| compound | symmetry | theory | abs. cross section per particle volume (small sphere in water, 400–700 nm) [μm²/μm³] | abs. cross section per particle volume (small sphere in water, 700–1350 nm) [μm²/μm³] |
|---|---|---|---|---|
| SrAu2Sn2 | P4/nmm | r²SCAN | 21 | 6.3 |
| Y2SbTe | R3m | r2SCAN+rVV10 | 10 | 8.3 |